DFT-r2SCAN gives a neutral native arsenic interstitial in tetragonal As1 Mg1 Na1 (P4/nmm) (48 atoms per supercell, pure elements as reference) an E$_{form}$ of 2.0 eV.

DFT-PBEsol predicts that zinc-blende SnC (F-43m) has an average volume per atom of 16 Å3/atom.